{"compound": "F6 Li1 Rb1 Ru1", "space_group": "P312", "system": "(11-20) face, 7.9 Å film", "method": "hybrid DFT (HSE06)", "theoretical band gap [eV]": 1.5}
{"compound": "Ag1 Ca1 Ga4", "space_group": "C2/m", "method": "DFT (LDA)", "theoretical band gap [eV]": 0.0}
{"compound": "Ag1 Au2", "space_group": "I4/mmm", "method": "r²SCAN+SOC", "theoretical band gap [eV]": 0.0}
{"compound": "La3 P1 Se2", "space_group": "C2/m", "system": "(010) face, 6.4 Å film", "method": "hybrid DFT (HSE06)", "theoretical band gap [eV]": 0.0}